Calculated properties

CoFe3Sc2 [#63] by DFT (r2SCAN) => rigidity modulus 73 GPa, Young's modulus of elasticity 184 GPa
MoEu2O6 [#15] by DFT (r2SCAN) => largest local moment 6.00 Bohr magnetons, magnetization 1.16 T, lowest energy among non-FM spin configurations, referenced to FM 4 meV per magnetic atom
MnAg2Na4Cl8 [#47] by r2SCAN+rVV10 (remark: the magnetic order is undecided) => largest local moment 4.46 Bohr magnetons, magnetization 0.17 T, lowest energy among non-FM spin configurations, referenced to FM 0.0 meV per magnetic atom
cobalt aluminide (111) [#198] by DFT (r2SCAN) => surface energy σ 2.2 J/m²
Nb3Ru2O10 [#136] by SCAN (remark: the magnetic order is undecided) => magnetic moment per atom 0.1 μ_B/atom
Ni8Si [#139] by r2SCAN, from the Fermi surface => direction-averaged plasma frequency 5.43 eV
AlAs [Pbca] by DFT (r2SCAN) => ρ 3.62 g cm⁻³, formation energy with respect to competing phases 44 meV/atom, atomization energy per atom 3.81 eV/atom; vs experimental value: AlAs (F-43m): density 3.79 g/cm³ (298 K), cohesive energy 178 kcal/mol (four-coordinate structure)
Rb2BeSiO4 [P63mc], Al on Be's site by a hydrogen-like model (on r2SCAN's band mass) (remark: a hydrogen-like estimate) => donor level below the CBM (HSE06) 0.14 eV, HSE06 ionization energy of the deepest defect level, measured from the nearer band edge 0.14 eV